Computed values

Compound	Space group	Case	Theory	Remark	Result
CaGa2Se2Te2	Cccm	-	DFT-PBEsol	-	calculated smallest direct gap 1.048 eV
Sc2SeO5	Aem2	-	r2SCANh	-	calculated smallest direct gap 4.805 eV
α-magnesium sesquicarbide	-	at 6 GPa	DFT-r2SCAN	-	calculated smallest direct gap 2.981 eV
ordered CsRbCuP0.5As0.5	Pm	-	OFR2	-	calculated smallest direct gap 1.009 eV
ordered Ga0.75Al0.25P0.25As0.75	Pmm2	-3% uniaxial strain along [100]	DFT-HSE06	-	calculated smallest direct gap 1.727 eV; strain energy 8.665 meV/atom; tension-positive uniaxial stress -4.114 GPa
C18F12	C2/c	-	SOGGA11-X	-	calculated smallest direct gap 4.822 eV
Si3Ge2Sn	I-4m2	-	DFT-PBEsol	doubtful: the gap is so narrow that the bands may be crossed or inverted	calculated smallest direct gap 0.134 eV
Sr2HgAsSb	Cmc2_1	+1% biaxial strain in the (001) plane, other dimensions held	evGW0@r2SCAN	-	calculated smallest direct gap 0.296 eV
NaAlSSe	R3m	-	DFT-HSE06	-	calculated smallest direct gap 3.400 eV
Li2CuSbS4	Pc	+1% biaxial strain in the (001) plane	Hartree-Fock	-	calculated smallest direct gap 8.978 eV
brownmillerite dicalcium aluminate	-	at 8 GPa	DFT-r2SCAN	-	calculated smallest direct gap 4.475 eV
C5H4N2O3S2	P-1	at 1 GPa	r2SCAN+rVV10	-	calculated smallest direct gap 2.433 eV